Simulation summary

With DFT (LDA), we obtain for P substituting for S (4-fold site) in Rh3S8 (R-3) (1 in 24) (remark: doubtful: it includes the strain energy of another functional's geometry) a substitution energy of -0.9 eV.